Within DFT-r2SCAN, Pd_In in rock salt indium monotelluride (sublattice concentration 1/27) is found to have a density of states N(E) averaged over approximately E_F ± 0.4 eV of 0.430 states/eV per atom.

Within DFT (LDA), BiMg6SbN [No. 216] is found to have a density of states N(E) averaged over approximately E_F ± 0.4 eV of 0.383 states/eV per atom.

Within DFT-PBEsol, Ni_Pt (site 3 of 3) in Ga3Pt4CaSr2 [No. 21] (sublattice concentration 1/12) is found to have a density of states N(E) averaged over approximately E_F ± 0.4 eV of 0.486 states/eV per atom.

Within r²SCAN+SOC, BaSr2Ag6 [P6/mmm] is found to have a density of states N(E) averaged over approximately E_F ± 0.4 eV of 0.392 states/eV per atom.

Pd7Pt3 [No. 2] was studied in DFT-PBEsol, where its density of states N(E) averaged over approximately E_F ± 0.4 eV equals 1.631 states/eV per atom.

Cu4PdMn [No. 216] was studied in DFT (LDA), where its density of states N(E) averaged over approximately E_F ± 0.4 eV equals 0.507 states/eV per atom, its spin polarisation in the vicinity of the Fermi level equals -20.19 % and its largest atomic spin magnetic moment equals 3.697 Bohr magnetons.

Mo_Mn (next to 7 Al and 5 Mn) in γ2-Al8Mn5 (sublattice concentration 1/10) was studied in r²SCAN+rVV10, where its density of states N(E) averaged over approximately E_F ± 0.4 eV equals 0.497 states/eV per atom, its spin polarisation in the vicinity of the Fermi level equals -20.74 %, its net spin magnetic moment per cell equals 26.89 Bohr magnetons and its largest atomic spin magnetic moment equals 3.320 Bohr magnetons.

Within DFT (LDA), neutral Va_Zn (site 2 of 2) in AlZn3Ag12 [No. 123] (periodic cell with 32 atoms) is found to have a density of states N(E) averaged over approximately E_F ± 0.4 eV of 0.294 states/eV per atom.

Within HSE06+D3(BJ), neutral Va_Te (site 2 of 2) in Pt3SeS3Te2 [No. 156] (periodic cell with 36 atoms) is found to have a density of states N(E) averaged over approximately E_F ± 0.4 eV of 0.199 states/eV per atom.

Within DFT-r2SCAN, W_Zr in NbZr3Hf3N8 [No. 166] (sublattice concentration 1/6) is found to have a density of states N(E) averaged over approximately E_F ± 0.4 eV of 0.255 states/eV per atom.

A neutral H interstitial in Ti6GaSn2 [P31m] (27-atom cell) was studied in DFT-HSE06, where its density of states N(E) averaged over approximately E_F ± 0.4 eV equals 0.529 states/eV per atom.

AlPt2ScCa [No. 119] was studied in HSE12, where its density of states N(E) averaged over approximately E_F ± 0.4 eV equals 0.379 states/eV per atom.

W3MnB8 [No. 6] was studied in DFT-PBEsol, where its density of states N(E) averaged over approximately E_F ± 0.4 eV equals 0.332 states/eV per atom, its spin polarisation in the vicinity of the Fermi level equals 3.35 %, its largest atomic spin magnetic moment equals 0.850 Bohr magnetons and its enthalpy of mixing ΔH_mix from the R-3m end members MnB2 and WB2 equals 21.03 meV/atom.

Within r²SCAN+SOC, neutral Pd_Al in AlPdPt2 [No. 127] (periodic cell with 32 atoms) is found to have a density of states N(E) averaged over approximately E_F ± 0.4 eV of 0.657 states/eV per atom.

Ta_Cr in B1 chromium nitride (sublattice concentration 1/16) was studied in DFT (LDA) (remark: not the ground state), where its density of states N(E) averaged over approximately E_F ± 0.4 eV equals 1.072 states/eV per atom, its spin polarisation in the vicinity of the Fermi level equals 35.70 % and its largest atomic spin magnetic moment equals 1.581 Bohr magnetons.

GaPdCoTi [No. 119] was studied in DFT-PBEsol, where its density of states N(E) averaged over approximately E_F ± 0.4 eV equals 0.599 states/eV per atom.